TcGe (space group P213) was studied in GGA-PBEsol, where its electrical resistivity at 300 K equals 68.9 μΩ-cm.
Within r²SCAN, ThCr2Si2-type ScCo2Si2 is found to have an α_sol (flat surface) of 45 %, a LSPR quality factor −ε′/ε″ (λ = 633 nm) of 0.29, a reflectivity at 633 nm of 52 %, a luminous transmittance in daylight (10 nm film) of 40 %, a reflectance difference between polarizations at 633 nm of 23 points and an ω_p,mid/ω_p,max (principal values) of 0.69.
LiMgRhZn (space group F-43m) was studied in GGA-PBEsol, where its total magnetic moment per atom equals 0.00 μB per atom.
Within a learned potential, quasi-harmonic to first order, on a structure that the potential relaxed and DFT didn't, HoGa2 (space group Imma) is found to have a thermal expansion coefficient along the c axis at room temperature from a machine-learned potential of 12.9 ×10⁻⁶ K⁻¹.